DFT results

Sn$_{16}$In$_{15}$SbO$_{56}$ (space group R$\bar{3}$m)
functional: HSE06
calculated band gap with spin-orbit coupling: 1.66 eV

Ti$_8$Ga$_7$AgO$_{28}$ (space group P1)
functional: HSE06
calculated band gap with spin-orbit coupling: 2.34 eV
density: 4.18 g/cm³
energy above competing phases: 123 meV/atom

Ba$_{24}$SbN$_7$F$_{24}$ (space group Cm)
functional: r2SCANh
calculated band gap with spin-orbit coupling: 2.01 eV
density: 4.97 g/cm³
energy above competing phases: 95 meV/atom

Mg$_7$PbS$_8$ (space group F$\bar{4}$3m)
functional: HSE06
calculated band gap with spin-orbit coupling: 1.97 eV
density: 2.72 g/cm³
energy above competing phases: 94 meV/atom

V$_3$Ba$_6$SbO$_{16}$ (space group R3m)
functional: HSE06
calculated band gap with spin-orbit coupling: 5.41 eV

Li3Sr2CuSi2O8 (space group P21212)
functional: HSE06
calculated band gap with spin-orbit coupling: 3.69 eV

BaSr7In4O12Cl4 (space group Cm)
functional: HSE06
calculated band gap with spin-orbit coupling: 3.66 eV

Gd8Si4O19 (space group P21)
functional: HSE06
calculated band gap with spin-orbit coupling: 4.05 eV

Cd$_5$Mg$_{17}$CuTlS$_{24}$ (space group P1)
functional: r2SCANh
calculated band gap with spin-orbit coupling: 1.70 eV
density: 3.01 g/cm³
energy above competing phases: 35 meV/atom

Sm6Ge2RuS14 (space group P3)
functional: HSE06
remark: 4f levels left out
calculated band gap with spin-orbit coupling: 2.22 eV

HfPd$_5$Mg$_6$Br$_{36}$ (space group P321)
functional: HSEsol
calculated band gap with spin-orbit coupling: 2.01 eV
density: 4.49 g/cm³
energy above competing phases: -1 meV/atom

ordered Sr$_8$AgZr$_{1.5}$Ti$_{5.5}$O$_{24}$ (space group P1)
functional: r2SCANh
calculated band gap with spin-orbit coupling: 2.26 eV
density: 5.29 g/cm³
energy above competing phases: 53 meV/atom